PBEsol+DMFT gives neutral antisite Al on the Ru sublattice (AlRu) in Al4PtCo2Ru [Cmmm, orthorhombic] (32-atom supercell) a largest lasting moment of a d shell in the paramagnet of 0.270 μB and a largest instantaneous moment of a d shell of 1.357 μB.
PBEsol+DMFT gives alpha-MoB2 a largest lasting moment of a d shell in the paramagnet of 0.154 μB and a largest instantaneous moment of a d shell of 1.749 μB.